Calculated properties

compound & case & method & remark & surface energy per unit area (mean of both faces, relative to the crystal and free NH3 and H2O at 0 K) [J m-2] & E − E$_{ref}$ (ref.: bulk monoclinic P21/c with isolated NH$_3$ and H$_2$O at 0 K) [meV per cation] & energy of the uncleaved crystal above the bulk monoclinic phase (space group P21/c) [meV per cation] & per-pair energy of placing charges on the bare film's surfaces by reaction with NH$_3$ and elimination of H$_2$O (negative means energetically favourable) [eV] \\
\hline
a free-standing (101) film of 8 cation layers cut from polar orthorhombic (Pca21) ZrO2 & polar axis c, with 1 × (O replaced by N on the positive face and H⁺ added on the negative face) per 37 Å² cell & one-shot HSE06 on r²SCAN+rVV10 orbitals and geometries & not checked against measurements & 1.78 & 576.5 & 62.4 & -0.015 \\